Simulation summary

stannite-type Cu2CdSnTe4, +2% strain applied along the [110] axis | CHGNet 0.3.0 (machine-learned potential) | average volume per atom 31 A^3/atom
HfTi3MoTe10 in P3m1 | MS-B86bl | N(E) within ~0.4 eV of EF 0.500 states/eV per atom